Simulation summary

Task: estimate the r2SCAN+rVV10 result for MeOH adsorbed on Ge(110), with one H on each top Ge atom (coverage 0.74 per nm², intact).
Answer: closest nonbonded contact between adsorbate O and surface Ge 3.29 Å, largest change in C-H bond length on adsorption 0.002 Å, largest change in O-H bond length on adsorption 0.002 Å and largest change in C-O bond length on adsorption 0.001 Å